At the r²SCAN ΔSCF on r²SCAN+rVV10 geometries level, an N atom (in C12H33HfN4; bonded to H, 2 C and Hf; donating an H bond to O) of reacted Hf(NEtMe)4 (turned into C12H33HfN4 (with H from the slab, on O)) on (0001) surface of α-quartz (SiO2) with 9.7 geminal silanol groups per nm² (surface coverage 0.70 nm⁻²) (remark: not checked against measurements; other products may be lower) shows a core-level N 1s binding-energy shift (relative to N bonded to 2 C and Hf in gaseous Hf(NEtMe)4) of 2.63 eV, an initial-state part of the N 1s shift (relative to N bonded to 2 C and Hf in gaseous Hf(NEtMe)4) of 2.69 eV and a final-state (screening) part of the N 1s shift (relative to N bonded to 2 C and Hf in gaseous Hf(NEtMe)4) of -0.06 eV.